{"compound": "VCoRh2", "space_group": "P4/mmm", "method": "r²SCAN", "mean spins with what they induce (V) [μB]": 0.65, "mean spins with what they induce (Co) [μB]": 2.24}
{"compound": "Sn3Se2S2", "space_group": "C2/m", "method": "r2SCAN + SOC", "valence spin splitting [meV]": 0.00, "valence spin splitting coefficient α [eV Å]": 0.00, "conduction spin splitting [meV]": 0.00, "conduction spin splitting coefficient α [eV Å]": 0.00}
{"compound": "C6H12Cl4N2O2Sn", "space_group": "P-1", "method": "r2SCAN+rVV10", "elastic constant (C24) [GPa]": 0.7, "elastic constant (C25) [GPa]": 0.5, "elastic constant (C26) [GPa]": -1.3, "elastic constant (C34) [GPa]": -0.3, "elastic constant (C35) [GPa]": -1.8, "elastic constant (C36) [GPa]": -2.9}
{"compound": "CuAs2", "space_group": "P21/c", "method": "r2SCAN shifted to the HSE06 gap", "calculated onset above band gap [eV]": 0.15, "onset of direct absorption at 10 per μm [eV]": 1.56, "direct absorption at 589 nm [per μm]": 39, "efficiency of an ideal solar cell 0.5 μm thick by direct absorption [%]": 28.0}
{"compound": "Ba(AsF6)(BF4)", "space_group": "Pnma", "method": "r²SCAN", "density [g/cm³]": 3.44}
{"compound": "NaEuP2S6", "space_group": "P-1", "method": "r²SCAN", "resistivity times mean free path along worst axis [×10⁻¹⁶ Ω m²]": 231, "spin polarisation of current [%]": 98}
{"compound": "SrMnNpO5", "space_group": "P-1", "method": "r2SCAN+U", "energy above hull [meV/atom]": 57, "density [g/cm³]": 6.29, "formation energy with spin-orbit coupling [eV/atom]": -3.040}
{"compound": "LaCuSnSe3", "space_group": "Pnma", "method": "r²SCAN", "formation energy [eV per atom]": -1.1}
{"compound": "ErPdP", "space_group": "Pnma", "method": "r²SCAN", "mean Bader charge (Er) [e]": 1.67, "mean Bader charge (Pd) [e]": -0.49, "mean Bader charge (P) [e]": -1.18}
{"compound": "La3Au2Ge2", "space_group": "C2/m", "method": "r²SCAN", "unscreened plasma energy of free electrons [eV]": 2.83, "least unscreened plasma energy over polarisations [eV]": 2.38, "lowest plasmon [eV]": 12.31, "sunlight absorbed by an opaque piece [%]": 49, "daylight through a 10 nm film [%]": 29, "width of hyperbolic range [eV]": 0.00}
{"compound": "K3V5O14", "space_group": "P31m", "method": "GW (G0W0@r2SCAN)", "calculated band gap [eV]": 3.8}
{"compound": "Sc2InGe2", "space_group": "P4/mbm", "method": "r²SCAN", "plasma frequency [eV]": 3.40, "rms Fermi velocity [×10⁵ m/s]": 3.98, "resistivity times mean free path [×10⁻¹⁶ Ω m²]": 18.2, "lowest plasma frequency [eV]": 3.22, "highest plasma frequency [eV]": 3.49, "resistivity times mean free path along best axis [×10⁻¹⁶ Ω m²]": 17.7}